Formula, Symmetry, System, Method, Calculated band gap [eV]
WSeTe, -, "ultrathin sheet, ε_biax = -2.4% in plane", revPBE, 1.30
MgCd2SeTe2, P3m1, -0.8% uniaxial strain along [1-100], HSE06@PBE, 1.59
monoclinic tungsten molybdenum silicide W2MoSi6, "C2/m, no. 12", -1.5% uniaxial deformation along [100], rev-vdW-DF2, 0.00
trigonal CdGeNAs, "P3m1, no. 156", -, PBE0, 1.14